According to EAM (force field), TaMo5 (P2/m, No. 10) (+3% axial strain along [010] at fixed cross-section) has an energy relative to the unstrained cell of 17.12 meV/atom and a uniaxial stress, positive in tension of 11.16 GPa. According to PET-MAD-S 1.6 (machine-learned potential), GeSi2N4 (Pm, No. 6) (applied [001]–[010] shear of +1.12%) has an energy relative to the unstrained cell of 0.409 meV/atom and a shear stress of 1.058 GPa. According to GFN1-xTB (tight binding), Ti8C5 (R-3m, No. 166) (uniaxially strained by -0.75% along [0001]) has an energy relative to the unstrained cell of 0.481 meV/atom and a uniaxial stress, positive in tension of -1.897 GPa. At the EAM (force field) level, CoNi3 (R-3m, No. 166) (-1.5% equibiaxial strain in (0001)) shows an energy relative to the unstrained cell of 6.381 meV/atom and a mean in-plane stress, positive in tension of -6.866 GPa. According to MACE-MPA-0 (machine-learned potential), GaAlPSb (R3m, No. 160) (+2% equibiaxial strain in (0001)) has an energy relative to the unstrained cell of 7.817 meV/atom and a mean in-plane stress, positive in tension of 2.474 GPa. According to MACE-MPA-0 (machine-learned potential), PdAuSn8 (C222, No. 21) (uniaxially strained by -1.6% along [010]) has an energy relative to the unstrained cell of 0.862 meV/atom and a uniaxial stress, positive in tension of -0.679 GPa. According to GGA-PBEsol, NaH2As3O9 (P-1) (-1% biaxial strain in the (001) plane) has an energy relative to the unstrained cell of 0.963 meV/atom and a mean in-plane stress, positive in tension of -1.025 GPa. According to MACE-MPA-0 (machine-learned potential), SnGe3Si2N8 (Pm, No. 6) (applied [001]–[010] shear of +3%) has an energy relative to the unstrained cell of 1.842 meV/atom and a shear stress of 1.547 GPa.